First-principles data

Experiment gives Fe2B (I4/mcm) a work function of 3.3 eV. PBEsol gives tetragonal Fe<sub>2</sub>B(101) (I4/mcm, #140) (6.4 Å thick) a WF of 4.43 eV. AM05 predicts that SnSi<sub>4</sub>C<sub>3</sub>Ge<sub>2</sub> (P3m1, #156) has an electronic density of states near the Fermi level (within about 0.4 eV) of 0.168 states/eV per atom. PBE predicts that HfNbO4 (I4_1/amd) has a mean atomic volume of 10.7 Å3/atom. PBE gives a sheet of NiPSe2S (remark: not the ground state) a WF of 4.99 eV. r2SCAN predicts that the point defect Ni<sub>Cu</sub> in CuInSTe (R3m, #160) (substitution level 1/7) has a lattice constant a of 4.180 angstrom, a length of lattice vector c of 20.41 angstrom, an average bond length at the dopant site (4 nearest neighbors) of 2.382 angstrom and a relative change in mean atomic volume of -0.709 %. As measured, CuInS2 (I-42d) has an ionisation energy of 5.05 eV. PBEsol predicts that chalcopyrite CuInS<sub>2</sub>(110) (I-42d, #122) (3.9 Å thick) has a valence band maximum below the vacuum level of 5.42 eV. PBEsol gives the point defect Zn<sub>In</sub> in ScInAlN<sub>3</sub> (P3m1, #156) (-1.5% (0001) epitaxial strain, dopant fraction 1/4) a calculated maximum gap around the Fermi energy of 1.579 eV and a calculated energy gap between occupied and unoccupied states of 0.000 eV. Experimentally, ZrO2 (α, P21/c) has a formation enthalpy of -1097.5 kJ/mol (298 K). PBEsol gives ZrO<sub>2</sub> (P4<sub>2</sub>/nmc, #137) a formation enthalpy of -3.50 eV/atom. PBE predicts that hexagonal HfB<sub>2</sub> has an electronic density of states near the Fermi level (within about 0.4 eV) of 0.085 states/eV per atom. rev-vdW-DF2 gives HfSn<sub>2</sub>S<sub>5</sub>Se (Cm, #8) a harmonic average of the effective mass of holes over crystal directions of 0.426 m₀. r2SCAN predicts that the point defect Ge<sub>Si</sub> in sinoite (Si<sub>2</sub>N<sub>2</sub>O) (substitution level 1/12) has a lattice constant a of 8.927 angstrom, a unit cell dimension b of 5.522 angstrom, a length of lattice vector c of 4.878 angstrom, an average bond length at the dopant site (4 nearest neighbors) of 1.799 angstrom and a relative change in mean atomic volume of 1.267 %. LDA predicts that a two-dimensional (2D) nanosheet of SnGeSe<sub>2</sub> (Pmc2<sub>1</sub>, #26) (number of layers: 3) (remark: doubtful) has a valence band maximum below the vacuum level of 5.02 eV. r2SCAN predicts that the point defect Va<sub>Zn</sub> (q = 0) in spinel ZnGa<sub>2</sub>O<sub>4</sub> (28 atoms per supercell, pure elements as reference) has a ΔE<sub>f</sub> of 6.92 eV. PBE+D3(BJ) gives a two-dimensional (2D) nanosheet of 3R-NbS<sub>2</sub> (number of layers: 2) a cleavage energy E<sub>cl</sub> of 0.57 J/m2. PBE gives the (001) surface of eta-AuSn4 (Ccce) (6.6 Å film) a WF of 4.03 eV. rev-vdW-DF2 gives PbSnI6 (R3) a formation enthalpy of -0.74 eV/atom.